First-principles data

| crystal | case | theory | remark | result |
|---|---|---|---|---|
| reaction Co(acac)2* → Co(acac)* + acac* on Co/Si-terminated CoSi(100) precovered with 20.5 Co per nm² | 1.56 nm² cell, acac: acetylacetonate | harmonic transition-state theory on RPBE//rev-vdW-DF2 | may include the slab's own magnetism; only an estimate, as no saddle converged; may be too fast, as any rise to the separated fragments isn't counted | log10 of the forward rate constant in s⁻¹ at 200 °C -4.6; log10 of the forward rate constant in s⁻¹ at 300 °C -1.6; log10 of the forward rate constant in s⁻¹ at 400 °C 0.6; log10 of the fraction of gas-phase collisions with the surface that lead to reaction at 300 °C -21.5 |
| La–Gd co-doped polar o-phase Hf₀.₅Zr₀.₅O₂ (Pca2_1) with La on 6.25% and Gd on 6.25% of cation sites, compensated by vacancies on 3.12% of O sites | zero stress, one Hf₁₄Zr₁₄La₂Gd₂O₆₂ special quasirandom structure (SQS) | GGA-PBEsol | - | average clamped static dielectric constant 25.8; static dielectric constant along the long a axis at fixed strain 22.6; clamped static relative permittivity along b 26.8; static dielectric constant along the polar c axis at fixed strain 27.9 |